First-principles data

Crystal, Case, Theory, Remark, Length of the new Ge-H bond in the product [Å]
"Ge(111), with one H on each top Ge atom", "etch step (*Ge)GeF3 + H2O(g) → *GeH + GeF3(OH)(g) (H2O breaking the last Ge-Ge back bond; once the site has reacted with 2 HF), 1.25 nm² cell", r²SCAN+rVV10, may include the relief of strain in an etched pit, 1.53